* V_Ga + 3H complex near the amorphous SiO$_2$/amorphous InGaZnO$_4$ interface, 2.6 Å deep in a-InGaZnO$_4$, measured from interface 1: DFT-HSE06 (remark: one site in one model; includes a wider rearrangement of the stack; not checked against measurements) −ΔE for the capture of 3 free H atoms, with q = +1 before and after capture 12.56 eV, −ΔE for the capture of 3 free H atoms, with q = 0 before and after capture 14.23 eV, total energy gain from adding 3 free H atoms, with the Fermi level in the middle of the gap of amorphous InGaZnO$_4$ 13.84 eV, binding energy of 3 H relative to free atoms (positive = bound), with the Fermi level at the conduction band minimum of amorphous InGaZnO$_4$ 10.61 eV